DFT results

crystal, space group, system, functional, remark, result, measured
Sr3Rh8B6, Fmmm, "C_B (5-fold site), 1/12 substitution", r²SCAN+SOC, -, density of states within about 0.4 eV of the Fermi level 0.250 states/eV per atom, -
NbV6Mo2, C2/m, -, PET-MAD-S 1.6 (machine-learned potential), -, formation energy -0.07 eV per atom, -
LaYAsSb, R3m, "neutral Y_La, periodic cell with 28 atoms", r²SCAN+SOC, -, density of states within about 0.4 eV of the Fermi level 0.121 states/eV per atom, -
ZrTaN3, Pnma, "(100) slab, film 11.4 angstroms in thickness", r2SCAN meta-GGA, -, electron affinity 5.05 eV, -
bismuth niobate, C2/c, "(010) slab, film 16.8 angstroms in thickness", HSE06 hybrid DFT, -, calculated band gap 3.75 eV, bulk BiNbO4 (phase not stated): band gap = 2.6 eV
alpha-gallium oxide, -, "Hf_Ga, dopant: Hf, 25%", DFT (PBEsol), doubtful, net spin moment of the cell 0.274 μB; largest spin moment on one atom 0.063 μB, -
KAg2AlF6, R-3, "Pb_Al, 1/4 substitution", r2SCAN meta-GGA, -, calculated widest gap near the Fermi level 2.994 eV; calculated gap between filled and empty levels 0.000 eV, -
MgP2, P43212, "Sb_P (site 1 of 2), 1/32 substitution", HSE06 hybrid DFT, -, calculated widest gap near the Fermi level 1.922 eV; calculated gap between filled and empty levels 1.922 eV, -
NiBi2, Pa-3, "Sb_Bi, 1/16 substitution", r²SCAN+SOC, -, density of states within about 0.4 eV of the Fermi level 0.510 states/eV per atom, -
Ba2ZnO3, C2/c, "As substituting for O (site 1 of 4), 1 in 12", DSH, -, calculated gap between filled and empty levels 0.000 eV, -
Fr2BiF6, -, "thin film exposing the (10-11) face, film thickness ~8 Å, plane indexed on the ordered lattice, Cl replacing the outermost F atoms", DFT (PBEsol), doubtful, work function 6.36 eV, -
Sc5Pd4Zn, P4/mmm, "neutral Vac_Pd (site 2 of 2), 40-atom cell, μi = μi(pure element)", DFT-LDA, doubtful: it includes the strain energy of another functional's geometry, formation energy 2.49 eV, -
ordered Sn0.25Ge0.75, C2, "neutral Vac_Sn (site 1 of 2), supercell size: 36 atoms, chemical potential limit: Sn-rich", PET-OMat-S (machine-learned potential), -, formation energy 2.22 eV, -
CrIr4, I4/m, "(001) slab, film 9.4 angstroms in thickness", MS1, -, density of states within about 0.2 eV of the Fermi level 0.990 states/eV per atom; spin polarisation near the Fermi level 10.80 %; largest spin moment on one atom 3.323 μB, -
TiSn2O6, P42/mnm, "N_O (site 2 of 2), 1/24 substitution", r2SCAN meta-GGA, -, calculated widest gap near the Fermi level 1.713 eV; calculated gap between filled and empty levels 1.713 eV, -
NiAgCu2Al6, Cm, -, HSE06 hybrid DFT, doubtful: it includes the strain energy of another functional's geometry, formation energy -0.25 eV per atom, -
ordered Sn0.2Ge0.8S0.4Te0.6, Cm, "neutral Vac_Te (site 1 of 3), 30-atom cell, μi = μi(pure element)", MACE-MPA-0 (machine-learned potential), -, formation energy 1.55 eV, -
RuSn4, Ccce, "(010) slab, film 11.8 angstroms in thickness", r2SCAN meta-GGA, -, density of states within about 0.2 eV of the Fermi level 0.666 states/eV per atom, -
Nb2MoNi, P4/mmm, "(110) slab, film 4.5 angstroms in thickness", HSE06 hybrid DFT, doubtful: it includes the strain energy of another functional's geometry, surface energy 2.30 J/m², -
AgCu7, -, "thin film exposing the (100) face, about 7 Å thick, with nickel in place of the outermost silver", DFT (PBEsol), -, mean distance to the nearest neighbour 2.461 Å; height between the outermost atoms 5.659 Å; distance from a replaced site to the nearest atom of the rest of the film 2.421 Å, -
AlGeO3, P-31m, -, HSE06 hybrid DFT, -, volume 11.6 Å³ per atom, -
Cs2PdS2, Immm, -, SevenNet-0 (machine-learned potential), -, volume 30.4 Å³ per atom, -
BaAl4O7, C2/c, -, HSE06 hybrid DFT, -, lattice constant a 13.22 Å; lattice constant b 9.234 Å; lattice constant c 5.617 Å, -
Sr2GaSbP, P21/m, -, r2SCAN meta-GGA, -, density of states within about 0.2 eV of the Fermi level 0.379 states/eV per atom, -
D019 trititanium aluminide, -, "Li_Ti, 1/18 substitution", r2SCAN meta-GGA, -, lattice constant a 5.748 Å; lattice constant c 4.627 Å; mean distance from the doped site to its 12 nearest neighbours 2.869 Å; change in volume per atom -0.168 %, -
ZrHf2Se5S, Cm, -, SevenNet-0+D3(BJ) (machine-learned potential), -, formation energy -1.41 eV per atom, -
RuCuAl2, Fm-3m, "Ge_Al, 1/16 substitution", rev-vdW-DF2, -, substitution energy 1.43 eV, -
niobium monoxide, Pm-3m, "Sc_Nb, 1/12 substitution", HSE06 hybrid DFT, -, substitution energy -1.63 eV, -
ordered Cd0.25Hg0.75S0.5Te0.5, R3m, "(11-20) slab, film 8.7 angstroms in thickness", DFT-LDA, -, calculated band gap 0.88 eV, -
RuPtNi2Al4, P4mm, "(110) slab, film 10.6 angstroms in thickness", DFT (PBEsol), -, density of states within about 0.2 eV of the Fermi level 0.452 states/eV per atom, -
SbAs2Se6, C2/c, -, PET-MAD-S 1.6 (machine-learned potential), -, volume 25.7 Å³ per atom, -
K4Ag2Au2Se3S, Imm2, -, r2SCAN meta-GGA, -, formation energy -0.79 eV per atom, -